r2SCAN+rVV10 predicts that a surface O atom (bonded to 2 Y, and to Si of the adsorbate; 0.2 Å above the adsorbate-free surface's top heavy atom) beside the adsorbed product of the step O-H* + SiH3(NiPr2) → O-SiH3* + HNiPr2 on hydroxylated bixbyite Y2O3(111), with 3.1 bridging OH per nm² (coverage 0.52 per nm²) (remark: the product may have lower forms) has an O-Y bond length (min) of 2.41 Å, a distance from O to its farthest bonded Y neighbor of 2.48 Å and an interatomic distance of the O-Si bond (substrate to adsorbate) of 1.61 Å.